compound & symmetry & system & method & remark & result \\
\hline
monoclinic gallium sesquioxide & - & vacancy-N pair (V_Ga–N_O), CN(Ga site) = 4 O at 1.84 Å on average, CN(O site) = 3 Ga at 1.87 Å on average, total moment 0 μ_B in the -2 charge state and 1 μ_B in the -3 charge state & hybrid DFT (HSE06) & one charge is never the lowest (negative U); a lower electronic state was found; the pair isn't bound at some charges; such energies were too low in their lab check & vertical photoionization energy (electron release from charge -3) 3.42 eV \\
α-quartz silicon(IV) oxide & P3_221 & H-P pair (H_i–P_Si), spin magnetic moments of 1 and 0 μB in charge states -1 and -2, respectively, metastable in charge state -2 & DD-r²SCAN & one charge is never the lowest (negative U); a lower electronic state was found; the pair isn't bound at some charges; such values missed their lab check & vertical photoionization energy (electron release from charge -2) 3.90 eV; vertical emission energy if radiative (hole capture at charge -2) 6.68 eV \\